{"formula": "ordered Hf₀.₅Zr₀.₅S₃", "case": "isolated sheet", "xc": "HSE06", "remark": "doubtful: it includes the strain energy of another functional's geometry", "enthalpy of mixing from the two-dimensional end members ZrS₃ and HfS₃ of the same structure type [meV per atom]": 1.326}